Simulation summary

Calculations on the initial uptake of bis(ethylcyclopentadienyl)ruthenium after the inhibitor methanethiol (100 Pa; a layer with a one-molecule gap in each cell wherever it stays) on bare TiN(100) surface relative to an amorphous Si<sub>3</sub>N<sub>4</sub> surface with NH<sub>2</sub> and NH densities of 4.3 and 4.3 nm⁻² (precursor partial pressure 10 Pa) with transition-state theory on optB88-vdW//r²SCAN+rVV10 (no better than guessing on published processes) (remark: r2SCAN+rVV10 missed its lab check on sticking probabilities; first steps on ideal surfaces, not a film's selectivity; one patch of a glass that a learned potential made; the slab has a lower form; this approach missed its lab check on selectivity; uptake on Si3N4 is rough; uptake on TiN(100) is rough) yield a base-10 logarithm of the TiN(100)-to-Si<sub>3</sub>N<sub>4</sub> uptake rate ratio at 150 °C of -5.3, a base-10 logarithm of the TiN(100)-to-Si<sub>3</sub>N<sub>4</sub> uptake rate ratio at 250 °C of -4.2 and a base-10 logarithm of the TiN(100)-to-Si<sub>3</sub>N<sub>4</sub> uptake rate ratio at 350 °C of -3.4.